formula	space group	functional	result
Mg8PtSn2	Immm	r²SCAN	mean atoms-in-molecules (AIM) basin volume for Mg 7.9 Å³; mean atoms-in-molecules (AIM) basin volume for Pt 61.4 Å³; mean atoms-in-molecules (AIM) basin volume for Sn 55.3 Å³
AgCuS4	P2/c	r²SCAN	real part of the dielectric constant at a wavelength of 633 nm -0.70; imaginary part of the dielectric constant at a wavelength of 633 nm 4.9